DFT results

Calculations on NiCdF6 (R-3) with PBEsol (remark: doubtful) yield a mh* (harmonic average over directions) of 4.181 m₀.
With LDA, we obtain for a two-dimensional structure of ScGeBiTe4 (+0.5% equibiaxial in-plane strain) a mh* (harmonic average over directions) of 0.471 m₀.
With rVV10, we obtain for C12H9NOS2 (P21/c) (pressure: 1 GPa) (remark: doubtful: the cell isn't fully relaxed) a mh* (harmonic average over directions) of 1.622 m₀.
Calculations on β-Y2NCl3 (C2/m) (+2.4% uniaxial strain along [010], other dimensions held) with PBEsol yield a mh* (harmonic average over directions) of 2.371 m₀, a strain energy per atom of 3.549 meV per atom and a σ (uniaxial, tension positive) of 2.186 GPa.
With rMS-RPBEl, we obtain for Rb2CaHgF6 (Fm-3m) a mh* (harmonic average over directions) of 1.824 m₀.
Calculations on BaSrGeS4 (P21/m) (ε_[100] = -0.8%, uniaxial) with PBEsol yield a mh* (harmonic average over directions) of 0.569 m₀, a strain energy per atom of 0.270 meV per atom and a σ (uniaxial, tension positive) of -0.302 GPa.
Calculations on CsAlS2 (C2/c) with HLE17 yield a mh* (harmonic average over directions) of 2.583 m₀.
Calculations on SiH8 (I-4m2) (pressure: 0.5 GPa) with MS1 (remark: doubtful) yield a mh* (harmonic average over directions) of 3.156 m₀.
Calculations on CdZn4S2Se3 (I-4m2) with r2SCAN-L yield a mh* (harmonic average over directions) of 0.334 m₀.
With PBEsol, we obtain for La2AlGaO6 (R-3) (remark: doubtful) a mh* (harmonic average over directions) of 1.615 m₀.
Calculations on zinc metasilicate ilmenite (+1% isotropic strain within the (10-10) plane) with PBEsol+D3 (remark: doubtful) yield a mh* (harmonic average over directions) of 1.817 m₀.
Calculations on a two-dimensional structure of indium(II) selenide (uniaxial strain of +1.6% parallel to the shortest primitive vector, no Poisson relaxation) with GLLB-SC (remark: doubtful) yield a mh* (harmonic average over directions) of 3.779 m₀.
With AM05, we obtain for cuprous aluminum tetrabromide (I-4) (remark: doubtful) a mh* (harmonic average over directions) of 4.517 m₀.
Calculations on WMo3S2Te6 (Imm2) (+1% isotropic strain within the (010) plane) with MS2 (remark: doubtful) yield a mh* (harmonic average over directions) of 1.344 m₀.
With r2SCAN, we obtain for AuInGeSe4 (I-4) (on the lattice of AgInGeSe4) a mh* (harmonic average over directions) of 0.392 m₀.
With OFR2, we obtain for Mg3TeSe2 (Immm) (-1% isotropic strain within the (010) plane) a mh* (harmonic average over directions) of 0.470 m₀, a strain energy per atom of 1.955 meV per atom and an average of the two in-plane principal stresses (tension taken as positive) of -1.461 GPa.
Calculations on LiZn2GaS4 (I-42m) with WC yield a mh* (harmonic average over directions) of 0.514 m₀.
With N12, we obtain for C7H7NO3Te (P-1) (remark: doubtful) a mh* (harmonic average over directions) of 1.905 m₀.
Calculations on tetragonal perovskite potassium metaniobate with WC (remark: doubtful) yield a mh* (harmonic average over directions) of 1.500 m₀.
With N12, we obtain for LaSnO2Br (Cm) (remark: doubtful) a mh* (harmonic average over directions) of 1.185 m₀.
With TASK, we obtain for hafnium(IV) oxide (Pmn21) (under +2.25% shear between [100] and [010]) (remark: doubtful) a mh* (harmonic average over directions) of 3.236 m₀.
With PBEsol, we obtain for Ca2ZnGe2O7 (P-421m) (remark: doubtful) a mh* (harmonic average over directions) of 1.241 m₀.
With r2SCAN, we obtain for ZnSe (P42/mnm) (+1.5% biaxial strain in the (100) plane, other dimensions held) a mh* (harmonic average over directions) of 0.431 m₀, a strain energy per atom of 4.617 meV per atom and an average of the two in-plane principal stresses (tension taken as positive) of 2.117 GPa. As measured, unstrained ZnSe (phase not stated) has a hole mass of 0.6 m_e (300 K, zincblende and wurtzite not distinguished).
With PBEsol, we obtain for NaBaZnSb (F-43m) (remark: doubtful) a mh* (harmonic average over directions) of 1.169 m₀.
Calculations on Ca5MgTe5S (Cm) ((100)-plane biaxial strain: +1.5%, cell clamped out of plane) with PBEsol yield a mh* (harmonic average over directions) of 0.368 m₀, a strain energy per atom of 3.615 meV per atom and an average of the two in-plane principal stresses (tension taken as positive) of 1.395 GPa.
With r2SCAN, we obtain for AlZn2SbO6 (R3) a mh* (harmonic average over directions) of 2.465 m₀.
With optB88-vdW, we obtain for Al2GeSe (I-42d) ((001)-plane biaxial strain: -2.4%, cell clamped out of plane) a mh* (harmonic average over directions) of 0.507 m₀, a strain energy per atom of 11.12 meV per atom and an average of the two in-plane principal stresses (tension taken as positive) of -3.164 GPa.
Calculations on YAgSSe (P21) (pressure: 4 GPa) with mTASK yield a mh* (harmonic average over directions) of 0.541 m₀.
With GFN1-xTB (tight binding), we obtain for B8P6SbAs (Amm2) (ε_[001] = -1.2%, uniaxial) a mh* (harmonic average over directions) of 0.238 m₀, a strain energy per atom of 1.360 meV per atom and a σ (uniaxial, tension positive) of -2.865 GPa.
With MGGAC, we obtain for Cd4GeSiO8 (P2/m) (remark: doubtful) a mh* (harmonic average over directions) of 2.707 m₀.
Calculations on C7H3F2As (P21/m) (at 2 GPa) with vdW-DF2 yield a mh* (harmonic average over directions) of 2.278 m₀.
Calculations on Zn2OCl2 (Fddd) (+1% uniaxial strain along [001]) with LDA yield a mh* (harmonic average over directions) of 1.465 m₀.